Simulation summary

TPSSh run on Al2AsP in C222 finished: computed direct band gap = 2.041 eV